Calculated properties

Formula	Case	Method	Remark	ΔE of ligand uptake [eV]
(0001) surface of fluorinated α-Al<sub>2</sub>O<sub>3</sub>, 15.3 F atoms/nm²	reaction Al* + F* + Hhfac(g) → Al(hfac)* + HF(g) at a top Al atom (originally bonded to 3 O and 3 F), A = 1.37 nm² per surface cell	HSE06-D3(BJ)//r²SCAN+rVV10	not checked against measurements; a state may be metastable	1.60
α-AlF<sub>3</sub>(11-20) surface	reaction Al* + F* + CH4(g) → Al(CH3)* + HF(g) at a top Al atom (originally bonded to 5 F), A = 1.39 nm² per surface cell	RPBE//r²SCAN+rVV10	not checked against measurements	1.84
amorphous HfO2 with 6.7 F per nm²	reaction Hf(OCH3)* + F* + CH3OH(g) → Hf(OCH3)2* + HF(g) at a top Hf atom (originally bonded to 5 F and 1 O), 1.19 nm² cell	ωB97M-V//r²SCAN+rVV10	not checked against measurements; one patch of a glass that a learned potential made; the surface is metastable, as it has a lower form	0.01
HfF4(100)	reaction HfI2* + F* + HI(g) → HfI3* + HF(g) at a top Hf atom (originally bonded to 6 F), 1.52 nm² cell	ωB97M-V//r²SCAN+rVV10	not checked against measurements; a state may be metastable	0.95